WC predicts that ordered Ba0.5Ca0.5(110) surface [Pm-3m] (16.4 Å film) has a density of states within about 0.2 eV of the Fermi energy of 1.345 states/eV per atom.
DFT (PBE) gives MoPt4V(100) surface [C2/m] (8.4 Å film) a density of states within about 0.2 eV of the Fermi energy of 1.171 states/eV per atom.
MS2 gives CGeSi4 [P3m1] a density of states within about 0.2 eV of the Fermi energy of 0.082 states/eV per atom.
DFT (PBEsol) predicts that ordered Hf0.5Ti0.5Si(11-20) surface [R-3m] (5.7 Å film) has a density of states within about 0.2 eV of the Fermi energy of 0.823 states/eV per atom.
r²SCAN+D3(BJ)-ATM predicts that the (11-20) surface of Cd4S3Te [R-3m] (9.7 Å film) has a density of states within about 0.2 eV of the Fermi energy of 0.138 states/eV per atom.
PBE+D3(BJ) gives a freestanding sheet of MoS4V [Pmma] (1 layer) a density of states within about 0.2 eV of the Fermi energy of 0.540 states/eV per atom.
r2SCAN meta-GGA predicts that the (110) surface of CrSi2 [I4/mmm] (8.6 Å film) (remark: doubtful) has a density of states within about 0.2 eV of the Fermi energy of 0.608 states/eV per atom.
DFT-LDA gives L10 CoNi a density of states within about 0.2 eV of the Fermi energy of 1.190 states/eV per atom, an average Fermi velocity of 3.181 10⁵ m/s, a DOS spin polarization near EF of -72.87 % and a largest atomic spin magnetic moment of 1.576 μ_B. In experiments on CoNi (Fm-3m), the ordered moment is 1.8 μB (for Co, neutron diffraction).
DFT-LDA gives a (001) surface slab of NiO (about 10 Å thick) (remark: doubtful) a density of states within about 0.2 eV of the Fermi energy of 1.083 states/eV per atom.
DFT-LDA predicts that FeB-type SiTi(100) surface [Pnma] (16.3 Å film) has a density of states within about 0.2 eV of the Fermi energy of 0.506 states/eV per atom.
PBE+D3(BJ) predicts that a sheet of NbSeTe [P-3m1] (3 layers) has a density of states within about 0.2 eV of the Fermi energy of 1.002 states/eV per atom.
DFT (PBE) predicts that C49 Si2Zr(001) surface (3.7 Å film) (remark: doubtful) has a density of states within about 0.2 eV of the Fermi energy of 0.558 states/eV per atom.
LDA (VWN) predicts that 1T-TiSe2 [P-3m1] has a density of states within about 0.2 eV of the Fermi energy of 0.327 states/eV per atom and an average Fermi velocity of 4.248 10⁵ m/s.
PW91 gives ordered FeSe0.5Te0.5(11-20) surface [P-6m2] (7.8 Å film) a density of states within about 0.2 eV of the Fermi energy of 1.326 states/eV per atom, a DOS spin polarization near EF of -27.90 % and a largest atomic spin magnetic moment of 2.089 μ_B.
vdW-DF2 gives AuInNiSn(11-20) surface [P3m1] (4.2 Å film) (remark: doubtful) a density of states within about 0.2 eV of the Fermi energy of 0.540 states/eV per atom.
r²SCAN+SOC predicts that a (110) surface slab of AgSe (about 10 Å thick) has a density of states within about 0.2 eV of the Fermi energy of 0.907 states/eV per atom.
DFT (PBEsol) gives CeGe2Mn2(100) surface [I4/mmm] (3.9 Å film) (remark: doubtful) a density of states within about 0.2 eV of the Fermi energy of 1.532 states/eV per atom, a DOS spin polarization near EF of -60.07 % and a largest atomic spin magnetic moment of 2.472 μ_B.
BLYP predicts that LiSc(100) surface [P4/nmm] (6.4 Å film) has a density of states within about 0.2 eV of the Fermi energy of 1.065 states/eV per atom.
DFT (PBE) gives the (100) surface of Si5C [Imm2] (5.3 Å film) a density of states within about 0.2 eV of the Fermi energy of 0.548 states/eV per atom.
DFT-LDA gives NaCl-type CHf(001) surface (11.5 Å film) a density of states within about 0.2 eV of the Fermi energy of 0.151 states/eV per atom.
DFT (PBE) predicts that Ge4NbSi2Ta2 [C222] has a density of states within about 0.2 eV of the Fermi energy of 0.397 states/eV per atom.
DFT (PBE) predicts that CN2Ti3(001) surface [Immm] (9.0 Å film) has a density of states within about 0.2 eV of the Fermi energy of 0.481 states/eV per atom.
DFT (PBE) gives HfNi4W(100) surface [C2/m] (11.7 Å film) a density of states within about 0.2 eV of the Fermi energy of 0.681 states/eV per atom.
DFT (PBE) gives a (0001) film of Al (about 12 Å thick, with Co for the outermost Al) (remark: doubtful) a density of states within about 0.2 eV of the Fermi energy of 0.790 states/eV per atom.
RPBE predicts that WC-type MoP(11-20) surface (8.1 Å film) has a density of states within about 0.2 eV of the Fermi energy of 0.946 states/eV per atom.
DFT (PBE) gives the (11-20) surface of NiCu [P-6m2] (8.6 Å film) a density of states within about 0.2 eV of the Fermi energy of 1.061 states/eV per atom and a largest atomic spin magnetic moment of 0.414 μ_B.
DFT (PBE) predicts that the (0001) surface of α-Ti [P63/mmc] (13.7 Å film) has a density of states within about 0.2 eV of the Fermi energy of 1.487 states/eV per atom.
DFT (PBEsol) predicts that MgSnS2 [P4/mmm] has a density of states within about 0.2 eV of the Fermi energy of 0.052 states/eV per atom.
r2SCAN meta-GGA gives BrOTi [Pmmn] a density of states within about 0.2 eV of the Fermi energy of 0.516 states/eV per atom.
DFT (PBE) gives Au5Li2(100) surface [C2/m] (14.0 Å film) a density of states within about 0.2 eV of the Fermi energy of 0.272 states/eV per atom.
DFT (PBE) predicts that L11 CuPt(10-10) surface (4.7 Å film) has a density of states within about 0.2 eV of the Fermi energy of 0.935 states/eV per atom.
PBEsol+D3(BJ) gives the (010) surface of Ag2CuSn [P21/m] (7.0 Å film) a density of states within about 0.2 eV of the Fermi energy of 0.369 states/eV per atom.